Calculated properties

## Sr2ZrRuO6 in Pmna
optB86b-vdW results
magnetic moment: 0.2 μB/atom